Computed values

## hydroxylated m-ZrO2(-111) (2.3 terminal OH, 2.3 bridging OH, 2.3 H2O per nm²), etch step HF(g) → F (on 1 Zr) + H (on 1 O) (HF splitting its H-F bond, starting over Zr and O), 1.33 nm² cell
HSE06-D3(BJ)//r2SCAN+rVV10 results
calculated electronic band gap of the thin slab prior to the step, with surface states included: 5.58 eV
highest occupied orbital energy of the initial slab on the absolute vacuum scale: -7.37 eV
lowest unoccupied level of the slab relative to the vacuum level before reaction: -1.79 eV
calculated E_gap (thin slab, incl. surface states, TS): 5.56 eV
calculated E_gap (thin slab, incl. surface states, products adsorbed): 5.56 eV

## a-Ta2O5 (4.7 OH/nm²), etch step *Ta + *OH + HCl(g) + H2O(g) → *Ta-Cl + H2O(g) + H2O(g) (HCl turning OH into H2O, with H2O as the proton's relay), at a site with one Ta that starts bonded to O at 1.90, O at 1.90, O at 1.90, O at 2.04, O at 2.09 and O at 2.10 Å, 1.27 nm² cell
HSE06-D3(BJ)//r2SCAN+rVV10 results
remark: one patch of a glass that a learned potential made; the surface is metastable, as it has a lower form
calculated electronic band gap of the thin slab prior to the step, with surface states included: 4.80 eV
highest occupied orbital energy of the initial slab on the absolute vacuum scale: -7.42 eV
lowest unoccupied level of the slab relative to the vacuum level before reaction: -2.62 eV
calculated E_g (thin slab with surface states, after the step, any gaseous product desorbed): 4.17 eV
position of the slab's highest occupied electronic level after the step and loss of any gaseous product (vacuum level set to zero): -7.38 eV
E_LUMO − E_vac of the slab (after the step, any gaseous product desorbed): -3.21 eV

## α-cristobalite SiO2(101) surface with 4.9 single silanol groups/nm², reaction O-Ge(OEt)3* + H2O → O-Ge(OH)(OEt)2* + EtOH (co-reactant's ligand exchange; following O-H* + Ge(OEt)4 → O-Ge(OEt)3* + EtOH; the grafted Ge is bonded to one O of the surface), 1.63 nm² cell
HSE06-D3(BJ)//r2SCAN+rVV10 results
calculated thin-slab band gap with surface states for the starting surface: 7.06 eV
top of the slab's occupied states referenced to vacuum before the step: -8.11 eV
slab LUMO energy relative to vacuum before the reaction step: -1.05 eV
calculated energy gap of the thin slab including surface states at the reaction's saddle point: 6.27 eV
calculated post-reaction bandgap of the thin slab with surface states included and any volatile product desorbed: 6.69 eV
ε_HOMO of the product slab relative to the vacuum level after removal of any volatile product: -8.04 eV

## Ge(100)-2×1 with the dangling bond of every dimer atom saturated by one H, etch step (*Ge)2(*GeH)Ge• + COF2(g) → (*Ge)2(*GeH)GeF + COF(g) (the dangling bond taking F from COF2), 1.28 nm² cell
HSE06-D3(BJ)//r2SCAN+rVV10 results
remark: its k-points omit Γ, so the gap may be too wide
calculated electronic band gap of the thin slab prior to the step, with surface states included: 1.08 eV
highest occupied orbital energy of the initial slab on the absolute vacuum scale: -5.12 eV
lowest unoccupied level of the slab relative to the vacuum level before reaction: -4.04 eV
calculated E_gap (thin slab, incl. surface states, TS): 1.03 eV
calculated E_g (thin slab with surface states, after the step, any gaseous product desorbed): 1.75 eV
position of the slab's highest occupied electronic level after the step and loss of any gaseous product (vacuum level set to zero): -5.41 eV

## Si(100)-2×1 with the dangling bond of every dimer atom saturated by one Cl, etch step Cl(g) → Cl (on the site's own Si), with the surface's Ge-Si parted (the first reaction of Cl• near the Si-Si back bond of (*Ge)(*Si)SiCl2; once the site has reacted with 1 Cl2; Ge in place of one of the site's Si neighbours), 1.18 nm² cell
HSE06-D3(BJ)//r2SCAN+rVV10 results
remark: includes the strain of a crowded layer; its electronic state is in doubt; its k-points omit Γ, so the gap may be too wide
calculated E_gap (thin slab, incl. surface states, TS): 0.59 eV

## otherwise pristine GaP(110) surface, reaction Cl* + H* → HCl(g) (recombinative desorption) at two bonded surface atoms (Ga-Cl and P-H), 1.25 nm² cell
HSE06-D3(BJ)//r2SCAN+rVV10 results
remark: its k-points omit Γ, so the gap may be too wide
calculated thin-slab band gap with surface states for the starting surface: 2.39 eV
top of the slab's occupied states referenced to vacuum before the step: -6.27 eV
slab LUMO energy relative to vacuum before the reaction step: -3.87 eV
calculated energy gap of the thin slab including surface states at the reaction's saddle point: 2.41 eV
calculated post-reaction bandgap of the thin slab with surface states included and any volatile product desorbed: 2.34 eV
ε_HOMO of the product slab relative to the vacuum level after removal of any volatile product: -6.03 eV

## hydroxylated monoclinic HfO2(-111) surface bearing 2.3 terminal OH and 2.3 bridging OH per nm², reaction O-H* + GaCl3 → O-GaCl2* + HCl (first ligand exchange), 1.31 nm² cell
HSE06-D3(BJ)//r2SCAN+rVV10 results
calculated thin-slab band gap with surface states for the starting surface: 5.93 eV
top of the slab's occupied states referenced to vacuum before the step: -7.75 eV
slab LUMO energy relative to vacuum before the reaction step: -1.82 eV
calculated post-reaction bandgap of the thin slab with surface states included and any volatile product desorbed: 5.93 eV
ε_HOMO of the product slab relative to the vacuum level after removal of any volatile product: -8.15 eV
E_LUMO of the reacted slab vs. vacuum (any gas-phase product removed): -2.22 eV

## bare rutile GeO2(110) slab, etch step *OH + *OH → *O + H2O(g) (H2O forming from OH and a neighbouring OH; once the site has reacted with 2 HF), 1.07 nm² cell
r2SCAN+rVV10 results
remark: sensitive to the slab's thickness; the initial surface may have a lower form
calculated electronic band gap of the thin slab prior to the step, with surface states included: 2.34 eV

## otherwise H-terminated 4H-SiC(11-20), reaction F* + H* → HF(g) (recombinative desorption) at two bonded surface atoms (Si-F and C-H), 1.07 nm² cell
HSE06-D3(BJ)//r2SCAN+rVV10 results
remark: its k-points omit Γ, so the gap may be too wide
calculated thin-slab band gap with surface states for the starting surface: 4.57 eV
top of the slab's occupied states referenced to vacuum before the step: -6.18 eV
slab LUMO energy relative to vacuum before the reaction step: -1.61 eV
calculated energy gap of the thin slab including surface states at the reaction's saddle point: 3.07 eV
calculated post-reaction bandgap of the thin slab with surface states included and any volatile product desorbed: 2.69 eV
ε_HOMO of the product slab relative to the vacuum level after removal of any volatile product: -5.43 eV

## Si0.5Ge0.5(100)-(2×1), with one H on each dimer atom, etch step (*Ge)2(*SiH)Ge• + HF(g) → (*Ge)2(*SiH)GeF + H(g) (the dangling bond taking F from HF), 1.22 nm² cell
HSE06-D3(BJ)//r2SCAN+rVV10 results
remark: its k-points omit Γ, so the gap may be too wide; one random arrangement of the alloy
calculated electronic band gap of the thin slab prior to the step, with surface states included: 1.23 eV
highest occupied orbital energy of the initial slab on the absolute vacuum scale: -5.17 eV
lowest unoccupied level of the slab relative to the vacuum level before reaction: -3.94 eV
calculated E_g (thin slab with surface states, after the step, any gaseous product desorbed): 2.04 eV
position of the slab's highest occupied electronic level after the step and loss of any gaseous product (vacuum level set to zero): -5.60 eV
E_LUMO − E_vac of the slab (after the step, any gaseous product desorbed): -3.56 eV

## AlN(10-10) passivated with one NH2 group per top-layer Al and one H atom per top-layer N, reaction N-AlH2(NMe3)* + NH3 → N-AlH(NH2)(NMe3)* + H2 (co-reactant's ligand exchange; following N-H* + AlH3(NMe3) → N-AlH2(NMe3)* + H2; the grafted Al is bonded to one N and two NH2 of the surface), 0.93 nm² cell
HSE06-D3(BJ)//r2SCAN+rVV10 results
remark: other bonds change too
calculated post-reaction bandgap of the thin slab with surface states included and any volatile product desorbed: 4.80 eV
ε_HOMO of the product slab relative to the vacuum level after removal of any volatile product: -5.66 eV
E_LUMO of the reacted slab vs. vacuum (any gas-phase product removed): -0.86 eV

## (0001)-oriented beta-Si3N4 with surface concentrations of 6.0 NH2/nm2 and 6.0 NH/nm2, reaction N-H* + Al(iBu)3 → N-Al(iBu)2* + isobutane (first ligand exchange), 1.50 nm² cell
HSE06-D3(BJ)//r2SCAN+rVV10 results
calculated thin-slab band gap with surface states for the starting surface: 4.14 eV
top of the slab's occupied states referenced to vacuum before the step: -4.87 eV
slab LUMO energy relative to vacuum before the reaction step: -0.73 eV
calculated energy gap of the thin slab including surface states at the reaction's saddle point: 4.39 eV
calculated post-reaction bandgap of the thin slab with surface states included and any volatile product desorbed: 4.17 eV
ε_HOMO of the product slab relative to the vacuum level after removal of any volatile product: -5.03 eV